Calculated properties

Si0.5Ge0.5(100)-(2×1), with one H on each dimer atom, then modified (added O: 13.1 per nm²), recoil ejection of SiO2(OH)2 from the surface, kick along the outward normal to the group SiO2(OH)2 as a whole with ligands that it shared with its neighbours, which has 1 O-Ge and 1 O-Si bonds to the surface and whose Si lies 1.80 Å below the highest atom, 1.22 nm² cell at 0 K, one trajectory after a recoil of 12.43 eV, the departing fragment being the kicked atoms with any ligands that hung on them, less any that have broken away / r2SCAN molecular dynamics (remark: may be off, as the trajectory didn't conserve energy well) / maximum restoring force on the departing fragment: 7.76 eV/Å / rise of the leaving fragment at the point of greatest force pulling it back: 0.93 Å
α-cristobalite SiO2(101) with 4.9 single silanols per nm², then modified (added HCl: 2.5 per nm²), recoil ejection of H3O from the surface, kick along the outward normal to the group H3O as a whole, which has no covalent bonds to the surface and whose O lies 0.99 Å below the highest atom, 1.63 nm² cell at 0 K, one trajectory after a recoil of 1.678 eV, the departing fragment being the kicked atoms with any ligands that hung on them, less any that have broken away / r2SCAN molecular dynamics (remark: may be off, as the trajectory didn't conserve energy well) / maximum restoring force on the departing fragment: 2.25 eV/Å / rise of the leaving fragment at the point of greatest force pulling it back: 5.01 Å
OH-bearing amorphous InGaZnO4, rearranged, recoil ejection of In from the surface, kick along the outward normal to the In atom, which has 6 In-O bonds to the surface and lies 2.19 Å below the highest atom, 1.16 nm² cell at 0 K, one trajectory after a recoil of 10.3 eV, the departing fragment being the kicked atoms with any ligands that hung on them, less any that have broken away / r2SCAN molecular dynamics (remark: may be off, as the trajectory didn't conserve energy well; a learned potential made the glass) / maximum restoring force on the departing fragment: 4.07 eV/Å / rise of the leaving fragment at the point of greatest force pulling it back: 0.66 Å
hydroxylated monoclinic HfO2(001), with 7.6 bridging OH per nm², then modified (OH replaced by F: 5.7 per nm²), recoil ejection of Hf from the surface, kick along the outward normal to the Hf atom, which has 4 Hf-O and 2 Hf-F bonds to the surface and lies 1.16 Å below the highest atom, 1.06 nm² cell at 0 K, one trajectory after a recoil of 21.52 eV, the departing fragment being the kicked atoms with any ligands that hung on them, less any that have broken away / r2SCAN molecular dynamics (remark: may be off, as the trajectory didn't conserve energy well) / maximum restoring force on the departing fragment: 7.64 eV/Å / rise of the leaving fragment at the point of greatest force pulling it back: 2.74 Å